First-principles data

- AlMe3 adsorbed on TiN(111), with a full layer of O in the places of the next N, and H on one O in three, associative (non-dissociative) adsorption at 1.08 nm⁻²: r2SCAN+rVV10 (remark: not checked against measurements; an idealized termination) binding energy relative to ½ Al2Me6(g) (negative = more stable than the free dimer) -1.14 eV
- gas-phase oxidative addition Rh(MeCp) + H2 → RhH2(MeCp): ωB97X-D3(BJ) entropy change of the reaction at 298 K and 1 bar -135.7 J/(mol K), change in zero-point energy on reaction 17.4 kJ mol⁻¹
- reaction Ta((CH3)3CNH)N* → TaN* + (CH3)3CNH* on N-terminated ε-TaN(10-11): harmonic transition-state theory on rev-vdW-DF2 (remark: this method missed its lab check on barriers; an earlier saddle may be higher) log10 k_fwd (s⁻¹) at 200 °C 3.9, log10 k_fwd (s⁻¹) at 300 °C 5.6, log10 k_fwd (s⁻¹) at 400 °C 6.8, 300 °C reverse rate constant per site at unit coverages, log10(k/s⁻¹) 5.4
- lone Hf atom on a substrate-free h-BN monolayer with a four-atom hole left by taking out one N and its three nearest neighbours, where the adatom comes to rest: r2SCAN+rVV10 atoms-in-molecules (AIM) charge on Hf 2.51 e, site-projected moment of Hf (Hirshfeld scheme) 0.02 μ_B, M_tot 2 μ_B, nearest-neighbour Hf–N distance 2.06 Å, nearest-neighbour Hf–B distance 2.51 Å
- N2H4 adsorbed on hydroxylated monoclinic HfO2(-111), with 2.3 terminal OH and 2.3 bridging OH per nm², coverage 0.76 per nm², intact: RPBE-D3//r2SCAN+rVV10 (remark: not checked against measurements) adsorption energy, negative when adsorption is favourable -1.53 eV
- scandium and tantalum co-doped HfO2, antipolar orthorhombic phase (Pbca), at 6.25% and 6.25% of cation sites, respectively, stress-free, Hf28Sc2Ta2O64 SQS supercell, one configuration: r2SCAN+rVV10 effective coordination number of oxygen 3.4, mean bond length at O sites 2.125 Å
- Be-doped polar orthorhombic ZrO2 (Pca2₁) with Be on 3.12% of cation sites and charge-compensating vacancies on 1.56% of O sites, stress-free, Zr31BeO63 SQS supercell, one configuration: HSE06 orientationally averaged static dielectric constant, clamped cell 27.2, long-axis (a) static dielectric constant, strain-clamped 21.8, low-frequency dielectric constant along [010], clamped cell 27.5, static dielectric constant along the polar c axis at fixed strain 32.3
- In-Zn-O in the amorphous phase (In:Zn at. ratio 1:2), In atom (bonded to 6 O; 3.76 Å from the defect) at an O vacancy holding one H (charge -1; as H on metal; the missing O was bonded to 4 In; nearest metals In at 1.9 Å, In at 2.2 Å, In at 2.3 Å, In at 2.7 Å and Zn at 2.9 Å): HSE06 on r2SCAN geometries (remark: such values missed their lab check, which had only other elements; a learned potential made the glass; it may ionize in a larger cell; metals trap two of the electrons, and in HSE06 such forms are almost never as stable as charge +1) ¹¹⁵In C_Q 351 MHz
- AlN (space group P63mc), wurtzite structure, under a constant hydrostatic pressure of 8 GPa, in shear on (0001) along [1-100], other stresses relaxed, stress and strain counted from the hydrostatic state: r2SCAN minimum phonon frequency over q-points commensurate with a small supercell at a shear strain of 24.5% (excluding acoustic modes at Γ, imaginary given as negative) 3.14 THz
- β-trisilicon tetranitride, silicon-site osmium, spin magnetic moments of 0 and 1 μB in charge states 0 and -1, respectively: r2SCAN (remark: such energies were too low in their lab check) E_em^vert (e⁻ capture, initial q = 0) 1.32 eV, E_abs for electron photoemission to the conduction band from q = -1 (vertical) 2.89 eV, photon energy of vertical emission on hole capture at charge -1, if radiative 2.10 eV, E_abs for hole photoemission to the valence band from q = 0 (vertical) 3.66 eV
- ionization of aqueous C3H7NO2 to C3H6NO2⁻ and H⁺, ligand, in any protonation state: L-alaninate: ωB97M-V/SMD//B3LYP-D4 with 12 explicit outer waters (remark: the method's mean absolute error on like measurements is 1.1 log units) acidity constant pK_a at 25 °C 9.4, ΔG°_rxn(25 °C) 53.7 kJ mol⁻¹
- interstitial B at the NiAl(110)/Si-terminated 3C-SiC(111) interface, 1.16 nm² of interface per solute atom, surface cell ratio 10:14, relative rotation 10.9°, residual SiC strain 1.4% / -0.6%: RPBE (remark: the same calculation in r2SCAN missed its lab check; an idealized interface, with no sites tried inside the SiC; a lower, rearranged form isn't counted; includes a transfer of charge that parted faces wouldn't have) solute-induced change in the work of separation per solute atom in the Rice-Wang model, solute on the SiC side after fracture (negative = embrittling) -0.84 eV
- wurtzite GaN with 8.33% Zn and 8.33% Ti on the cation sublattice, 0 GPa, Ga40Zn4Ti4N48 quasirandom supercell, single configuration, one polar domain: r2SCAN+rVV10 frozen-ion piezoelectric stress coefficient e33 -0.96 C m⁻², ionic contribution to the piezoelectric coefficient e33 1.86 C m⁻², clamped-ion elastic stiffness constant c33 440 GPa
- gallium monoarsenide (GaAs) (space group F-43m), Si_As at the ISF on the (111) plane, in the q = -1 charge state: r2SCAN (VASP) Bader charge on Si at the site closest to the fault plane -0.1 e, d_min(Si–Ga) at the site closest to the fault plane 2.379 Å, off-center displacement of Si at the site closest to the fault plane 0.00 Å, silicon Bader net charge away from the fault (bulk-like site) -0.1 e, minimum Si–Ga distance far from the fault plane 2.375 Å, Si off-site displacement (far from the fault plane) 0.00 Å
- amorphous indium gallium zinc oxide with an atomic ratio of In:Ga:Zn = 2:3:1, O atom (bonded to 3 Ga at 1.84 to 2.11 Å), quenched structure 1, no defects: LAK on r2SCAN geometries (remark: such values missed their lab check; a learned potential made the glass) ¹⁷O C_Q 4.04 MHz
- first transition state in the aqueous cleavage of the Si-O bond of Si(OH)2F-OSi(OH)3 (a cluster model of SiO2) by water (helped by H2PO4⁻), 3 further explicit waters, etchant at 1 mol/L, associative path; at this point: Si-O forms: B3LYP-D4/C-PCM Si-O bond distance (bond to the leaving group) 1.623 Å, imag. freq. (abs. value) 131 1/cm, length of the forming Si–O bond 2.201 Å, angle between the incoming and leaving groups at the reaction center 85 deg
- diffusion of the Si vacancy along the coincidence interface of tetragonal MoSi2(110) with bcc Ta(110), 3:7 surface unit cells, twist angle 24.7°, in-plane strain in Ta of 1.4% and -3.1%: PBEsol (remark: the same calculation in r2SCAN missed its lab check; an idealized interface) energy of the defect at the boundary minus that of the same defect in bulk MoSi2 -0.56 eV
- gas-phase reaction Sn(dmae)2 → Sn(dmae) + dmae, dmae: 2-dimethylaminoethoxo: a collision-limit estimate on ωB97M-V//PBE0-D3(BJ) (remark: not checked against measurements) log10 of an upper bound on the high-pressure rate constant in s⁻¹ at 200 °C -22.0, log10 of an upper bound on the high-pressure rate constant in s⁻¹ at 300 °C -14.4, log10 of an upper bound on the high-pressure rate constant in s⁻¹ at 400 °C -9.1
- SiH3SiHSiH3* → SiH3SiH* + SiH3* on Si-terminated TaSi2(10-12): optB88-vdW//rev-vdW-DF2 (remark: the same calculation in rev-vdW-DF2 missed its lab check; an adsorbate has partly split; the saddle has no imaginary mode on a rigid slab; the saddle is mainly another motion than the bond's breaking; further bonds break past the saddle) intrinsic activation energy of the surface step, from the adsorbed reactant 0.40 eV
- CH2CHC(C)O + O → CHCHC(C)O + OH reaction with all species adsorbed on Mo(321): rev-vdW-DF2 (remark: not checked against measurements) reaction energy for separately adsorbed reactants and products 0.21 eV
- reaction BCl2(NH2)(g) → BCl2(g) + NH2(g): PBE0-D3(BJ)//ωB97X-D3(BJ) (remark: not checked against measurements) bond dissociation energy at 0 K 5.65 eV
- Br-atom loss on electron ionization of gaseous SiFBr2I (products: SiFBrI⁺ + Br + 2 e⁻): PBE0-D3(BJ)//ωB97X-D3(BJ) (remark: not checked against measurements) thermochemical onset at 0 K 11.60 eV
- gaseous InMe2(CH2tBu), name: dimethyl(neopentyl)indium: binary-encounter-Bethe (BEB) theory on Hartree-Fock orbitals with an ωB97M-V threshold (remark: not checked against measurements) total cross section for ionization by electron impact at 70 eV 23.5 Å², total cross section for ionization by electron impact at 100 eV 22.9 Å², total cross section for ionization by electron impact at 200 eV 18.2 Å², total cross section for ionization by electron impact at 500 eV 10.8 Å², total cross section for ionization by electron impact at 1000 eV 6.58 Å²
- nickel (Ni) (space group Fm-3m), substitutional gold: PBEsol (remark: the same calculation in RPBE missed its lab check) defect relaxation volume 7.2 Å3, rate of change of formation energy with (111) in-plane biaxial tensile strain -145 meV/%, strain coefficient of the formation energy for uniaxial stress along [100], tension positive -28 meV/%